DFT results

The neutral Ca self-interstitial (Ca(i)) in CaYPd6 [P-6m2] (24-atom supercell) was studied in r2SCAN, where its density of states within about 0.4 eV of the Fermi level equals 0.362 states/eV per atom.

BaCuBi [P-6m2] was studied in AM05, where its density of states within about 0.4 eV of the Fermi level equals 0.350 states/eV per atom.

Within r2SCAN, Rb2LaOsO6 [Fm-3m] is found to have a density of states within about 0.4 eV of the Fermi level of 0.467 states/eV per atom.

Within vdW-DF2, HfPdAgAl [F-43m] is found to have a density of states within about 0.4 eV of the Fermi level of 0.407 states/eV per atom.